- Ca8ZnSn2 [C2/m, #12]: r2SCAN mean Bader charge on calcium atoms 1.14 e, mean Bader charge on zinc atoms -3.45 e, mean Bader charge on tin atoms -2.82 e
- Mn5Co24 [I-43m, #217]: r2SCAN mean Bader charge on manganese atoms 0.62 e, mean Bader charge on cobalt atoms -0.13 e